Calculated properties

near-interface oxygen vacancy in a-ZrO₂/a-Al₂O₃, interface 2, depth 0.6 Å into a-ZrO₂, CN(Al) = 1, CN(Zr) = 3 | hybrid DFT (HSE06) (remark: one site in one model; shallow levels aren't counted; a nearby site is lower; a lower state of another sort isn't counted; a lower structure may be missing) | stable charge with the Fermi level at the VBM of amorphous ZrO2: 2 e | stable charge with the Fermi level at the CBM of amorphous ZrO2: 0.00 e